According to r²SCAN+rVV10, TlPSe2S (space group Immm) has an n-type DOS effective mass of 2.4 m_0, a NC (300 K) of 9.6e+19 cm^-3, an energy separation to the next conduction band of 0.33 eV, a hole effective mass mh* of 1.0 m_0, a mdh* of 3.3 m_0 and an effective density of states at the valence band edge at 300 K of 1.5e+20 cm^-3.